Simulation summary

ScInGa2N4 (Cm) (on the lattice of ScInAl2N4) was studied in mBJ, where its calculated min. direct gap equals 3.018 eV.
In2ZnLa3 (P4/mmm) was studied in PET-MAD-S 1.6 (machine-learned potential), where its bulk modulus K equals 41 GPa.
Within r2SCAN meta-GGA, GaInSr (P3m1) (remark: doubtful: it relaxed to a cell whose proportions differ from the given one's by over 8%) is found to have a density of states within about 0.2 eV of the Fermi energy of 0.463 states/eV per atom and an average electron speed at the Fermi level of 5.531 10⁵ m/s.
Within r2SCAN meta-GGA, Zn2Cd2MgTe5 (Imm2) is found to have a reciprocal of the direction-averaged inverse hole effective mass of 0.279 m0.
Within SCAN+rVV10, stannite-type SnCoCu2Se4 is found to have a largest local magnetic moment (spin contribution) of 2.175 μ_B.
Within rMS-RPBEl, Pb3SnSe2Te2 (Fmm2) is found to have an average volume per atom of 33 Å³/atom.
Within DFT (PBEsol), GeSnO4 (Pmmm) is found to have a min. optical phonon freq. at Γ (imag. as negative) of 89.79 cm-1, an average lattice thermal conductivity at 300 K of 14.39 W/(m·K) and an average κ_L at 300 K (isotopically pure) of 14.78 W/(m·K).
Within r2SCAN meta-GGA, TiAl3-type Pd3In (I4/mmm) (+2.25% uniaxial strain along [110]) (remark: without LO-TO splitting) is found to have a highest Γ-point phonon frequency of 197 cm-1.